First-principles data

r²SCAN on HSE06 geometries run on beta-Si3N4 (P63/m), nearest-neighbor Hf(Si)–v(N) pair, charge 0, spin 1/2, on the N site with 3 Si at a mean 1.73 Å, about Cs symmetry, nucleus: N with 3 Si at 1.72 to 1.73 Å, 3.82 Å from the atom with the most spin, mean of 2 alike finished: e²Qq/h (¹⁴N) = -2.19 MHz, N↑ − N↓ in the atom's Voronoi cell = 0.014 electrons
RPBE//rev-vdW-DF2 run on reaction ZrF2* + H* → ZrF* + HF* on Al-terminated D023-ZrAl3(110) (remark: this method puts whole depositions too far uphill) finished: surface reaction energy ΔE, each adsorbate in its own cell = 1.84 eV
HSE06 run on N on O's site near the interface of amorphous Al2O3 on amorphous InGaZnO4, 2.5 Å into the amorphous InGaZnO4 from interface 1 (remark: one site in one model; shallow levels aren't counted; includes a wider rearrangement of the stack; a more oxidized form may be more stable) finished: equilibrium trap charge state with EF at Ev of a-InGaZnO4 = 5 e
HSE06 on r²SCAN geometries run on amorphous indium gallium zinc oxide with an atomic ratio of In:Ga:Zn = 1:1:2, Zn atom (neighbours O at 1.86, 1.98 and 2.02 Å; H at 1.63 Å; nearest metal Ga at 2.90 Å; 1.63 Å from the defect) at interstitial H (charge -1; as H on metal; nearest metals Zn at 1.6 Å, In at 1.9 Å, Ga at 2.5 Å, Ga at 3.0 Å and Ga at 3.4 Å) (remark: such values missed their lab check; a learned potential made the glass; usually not the lowest form at this charge; includes a lasting rearrangement of the glass; the sign means little, as η is near 1) finished: nuclear quadrupole coupling constant C_Q of ⁶⁷Zn = 18.9 MHz, EFG asymmetry parameter η = 0.89
ωB97M-V//ωB97X-D3(BJ) run on the gas-phase addition MoO2Br2 + SiH3N(CH3)2 → MoO(N(CH3)2)(SiH3O)Br2 (remark: not checked against measurements) finished: ΔrH(298 K) = -82.3 kJ/mol, Gibbs free energy of the products relative to the reactants at 100 °C and 1 bar = -16.3 kJ/mol, Gibbs free energy of the products relative to the reactants at 200 °C and 1 bar = 2.5 kJ/mol, Gibbs free energy of the products relative to the reactants at 300 °C and 1 bar = 21.4 kJ/mol, Gibbs free energy of the products relative to the reactants at 400 °C and 1 bar = 40.2 kJ/mol
rev-vdW-DF2 run on Rh(hfac)(CO)2 adsorbed on Rh(111) precovered with 2.5 I per nm², 1.57 nm² cell, hfac: hexafluoroacetylacetonate finished: q_Bader(ads) = -1.11 e, adsorption-induced work function change = 0.55 eV, largest harmonic frequency of the adsorbed species = 3061 1/cm
rev-vdW-DF2 run on SiH2I2_ad on the Si termination of tetragonal WSi2(112) already bearing O adatoms at an areal density of 12.9 nm⁻², 1.24 nm² cell (remark: the surface itself rearranges; it may split as it lands; may include a further rebuilding of the surface) finished: q_Bader(ads) = 0.22 e, adsorption-induced work function change = -0.88 eV, largest harmonic frequency of the adsorbed species = 2215 1/cm
r²SCAN + Kubo-Greenwood on PBEsol geometries run on Ni2Si (Pnma), randomly placed F atoms on Ni sites, 6.2 per 100 lattice sites, or 9% of the Ni sites, atoms at rest, averaged over directions (remark: many defects may have changed form on relaxing) finished: residual resistivity ρ0 = 121 μΩ cm, concentration-normalised residual resistivity of the defects = 19 μΩ cm per % of sites
PBEsol run on (0001) surface of α-quartz SiO2 bearing 9.7 geminal silanols per nm², band of the Si-O stretch of OH bonded to Si (2 modes per cell) at the reacting site before the step O-H* + HfCl4 → O-HfCl3* + HCl, 1.4 nm² cell (remark: not checked against measurements; rough, from few k-points) finished: IR intensity per cell summed over both in-plane directions = 1100 km/mol
r2SCAN run on Tl-substituted ZnO (P63mc, Zn-site dopant fraction 2.78%, dopant concentration 1.2×10²¹ cm⁻³), periodic array of neutral dopants, at the undoped r2SCAN lattice, site symmetry 3m (remark: not checked against measurements) finished: mean NN distance dNN of Tl = 2.226 angstrom, distance from Tl to its closest neighboring atom = 2.218 angstrom, maximum nearest-neighbor (NN) distance d_max of Tl = 2.252 angstrom, shift of Tl away from its nominal lattice site = 0.05 angstrom, total spin moment per impurity = 0.46 μ_B, average first-shell distance around the replaced atom in the undoped lattice = 1.973 angstrom
HSE06 on r²SCAN geometries run on amorphous Ga-Zn oxide (Ga:Zn = 1:1), O atom (bonded to 2 Ga and 1 Zn; 3.85 Å from the defect) at interstitial H (charge +1; as a hydroxyl; nearest metals Ga at 2.4 Å, Ga at 2.5 Å, Ga at 2.6 Å, Zn at 2.9 Å and Zn at 3.1 Å) (remark: such values missed their lab check; a learned potential made the glass; includes a lasting rearrangement of the glass) finished: C_Q(¹⁷O) = 4.96 MHz
r2SCAN run on amorphous indium gallium zinc oxide with an atomic ratio of In:Ga:Zn = 10:1:1, O atom (bonded to 1 In and 3 Zn; 3.45 Å from the defect) at an O vacancy holding one H (charge +1; as H on metal; the missing O was bonded to 3 In and 1 Zn; nearest metals In at 2.2 Å, In at 2.3 Å, Zn at 2.7 Å, In at 2.7 Å and Zn at 3.6 Å) (remark: such values missed their lab check; a learned potential made the glass) finished: C_Q(¹⁷O) = -2.52 MHz, EFG asymmetry parameter η = 0.48